First-principles data

Within DFT (r2SCAN), an O atom (neighbours Ga at 1.86 Å (which has 4 O), Zn at 1.94 Å (4 O), In at 2.21 Å (6 O)) in low-density amorphous structure of InGaZnO4 at 5.24 grams per cubic centimetre (defect-free, quenched sample 5) (remark: not checked against measurements; a learned potential made the glass) is found to have an initial-state chemical shift of the O 1s binding energy from its mean in the defect-free film of -0.09 eV.